LiAlTe2 in Pna21, (010) surface by r²SCAN -> ionization energy 6.01 eV
NiRhAl2 in P4/mmm by r²SCAN -> shear modulus 90 GPa, Young's modulus 233 GPa
monoclinic MnFeO₂(OH) in C2/c, #15 by r2SCAN+U+rVV10 -> largest atomic moment 4.23 μB, magnetisation 0.49 T, lead of parallel spins over the best other order -143 meV per magnetic atom
cubic Be₂O(NO₃)₂ in Pa-3, #205 by GW (G₀W₀@r2SCAN) -> theoretical band gap 4.96 eV
orthorhombic ZnCrTiSe₃S in Imm2, #44 by r2SCAN+rVV10 -> volume 20.2 Å³/atom
tetragonal AgCuI₂ in I-42d, #122 by r2SCAN+rVV10 -> shear modulus 8 GPa, Young's modulus 23 GPa
triclinic Ag₂Ta₂Se₅ in P-1, #2 by r2SCAN+rVV10 -> formation energy -0.65 eV/atom
tetragonal NbSeF₂ in P4/mmm, #123 by r2SCAN+rVV10 -> density 4.42 g/cm³, energy above competing phases 83 meV/atom, cohesive energy 5.16 eV/atom
triclinic LaVS₄ in P-1, #2 by r2SCAN+rVV10 -> formation energy -1.55 eV/atom
Cd4TlBiAs4 in P2/m by r²SCAN -> bulk modulus 51 GPa
orthorhombic Y₂TiSe₅ in Pnma, #62, spin-paired calculation by r2SCAN+rVV10 -> theoretical least direct gap 0.86 eV
Nb6WBi in P4/nmm, (001) surface by r²SCAN -> work function 4.27 eV